At the hybrid DFT (HSE06) level, Mg substituting for Al paired with an interstitial Cu atom in corundum (aluminum(III) oxide) (charge +1, spin 1/2, about C1 symmetry, nucleus: Al with 6 O at 1.82 to 1.98 Å and 1 Cu at 2.26 Å, 2.26 Å from the atom with the most spin) (remark: the isotropic part lacks core polarization) shows a principal ²⁷Al hyperfine value (smallest in size) of -3.54 MHz, a principal ²⁷Al hyperfine value (middle in size) of -6.03 MHz and a principal ²⁷Al hyperfine value (largest in size) of -6.58 MHz.
According to hybrid DFT (HSE06), Ni on Al's site in wurtzite AlN in P63mc (charge -2, spin 1/2, about Cs symmetry, nucleus: Al with 4 N at 1.88 to 1.89 Å, 5.06 Å from the atom with the most spin) (remark: the isotropic part lacks core polarization) has a principal ²⁷Al hyperfine value (smallest in size) of 3.06 MHz, a principal ²⁷Al hyperfine value (middle in size) of 3.06 MHz and a principal ²⁷Al hyperfine value (largest in size) of 4.34 MHz.